DFT results

When Zr2Ta2C3 (space group C2/m) is calculated with the bands' velocities (r²SCAN, with PBEsol's spin-orbit correction), the plasma frequency ω_p (r²SCAN, with any spin-orbit correction) is 3.90 eV.